{"formula": "orthorhombic InScSi2O7", "sg": "Imma", "xc": "vdW-DF", "me* [m0]": 0.49}
{"formula": "orthorhombic ordered InP0.5As0.5", "sg": "Pmn21", "case": "(110)-oriented surface, t_film = 8.2 Å", "xc": "DFT-PBEsol", "VBM depth below vacuum [eV]": 4.9}
{"formula": "rock-salt TiC", "sg": "Fm-3m", "case": "As substituting for Ti, 1 in 16", "xc": "rev-vdW-DF2", "remark": "doubtful: it includes the strain energy of another functional's geometry", "energy of substitution [eV]": 7.1}
{"formula": "CuSn2As3", "sg": "Cc", "case": "(010) surface, 18.7 Å film", "xc": "optPBE-vdW", "remark": "doubtful: it includes the strain energy of another functional's geometry", "specific surface energy [J/m2]": 0.7}
{"formula": "tetragonal dicobalt boride", "sg": "I4/mcm", "case": "Au on the Co site (Au_Co), 1 of 16 replaced", "xc": "DFT-r2SCAN", "electronic density of states near the Fermi level (within about 0.4 eV) [states/eV per atom]": 0.669, "spin polarisation near the Fermi level [%]": -61.26, "net magnetic moment of the simulation cell (spin only) [Bohr magnetons]": 19.8, "maximum site-projected spin moment [Bohr magnetons]": 1.586}
{"formula": "tetragonal In3NiSc4", "sg": "P4/mmm", "case": "Pb on the In site (Pb_In) (site 1 of 2), 1 of 12 replaced", "xc": "r2SCAN+rVV10", "electronic density of states near the Fermi level (within about 0.4 eV) [states/eV per atom]": 0.516, "spin polarisation near the Fermi level [%]": 20.55, "maximum site-projected spin moment [Bohr magnetons]": 0.498}
{"formula": "rhombohedral PdCoSi4", "sg": "R-3m", "case": "neutral vacancy on the Pd sublattice (V_Pd), 24-atom supercell", "xc": "HSE12", "electronic density of states near the Fermi level (within about 0.4 eV) [states/eV per atom]": 0.171}
{"formula": "orthorhombic Mg3S2Se", "sg": "Immm", "case": "(010)-oriented surface, t_film = 7.9 Å", "xc": "PET-OMAD-S (machine-learned potential)", "specific surface energy [J/m2]": 0.4}